Computed values

Formula, Space group, Case, Functional, Remark, Phonon thermal conductivity in the a direction inside one 100 nm grain [W m⁻¹ K⁻¹], "Single-grain lattice thermal conductivity κ_l (b axis, 100 nm grain) [W m⁻¹ K⁻¹]", c-axis κ_ph within one 100 nm crystallite [W m⁻¹ K⁻¹]
InGeSe, R3̄m, T = 600 K, r2SCAN+rVV10, -, 4.7, 4.7, 0.53
calcium ferrite-type MgAl2O4, Pnma, at 300 K, r²SCAN, -, 4.5, 14, 5.1
Ba3CoTa2O9, P-3m1, at 300 K, r2SCAN+U, -, 4.3, 4.3, 3.5
Ni2MnPtO8, P2/m, at 300 K, r2SCAN+U, "metallic, and in good metals electrons carry most of the heat; the lattice part leaves out scattering by electrons, so may be too high", 8.6, 14, 9.7